Computed values

formula & space group & system & method & remark & result \\
\hline
hexagonal close-packed Ar & - & at 2 GPa & rVV10 & - & volume per atom 27.8 Å³ per atom \\
monoclinic ordered Cu$_2$Sn$_{0.5}$Ge$_{0.5}$S$_3$ & Cm & - & optB86b-vdW & doubtful: it includes the strain energy of another functional's geometry & E$_{form}$ -0.43 eV atom⁻¹ \\
cubic InFe$_2$Mn & Fm$\bar{3}$m & - & PBEsol+SOC & not the ground state & average DOS within approximately ±0.2 eV of the Fermi level 1.303 states/eV per atom; largest local magnetic moment (spin contribution) 2.690 Bohr magnetons; largest absolute orbital contribution to an atom's magnetic moment 0.085 Bohr magnetons \\
NaZnSb & P63mc & - & DFT-PBEsol & - & bulk modulus B$_0$ 45 GPa \\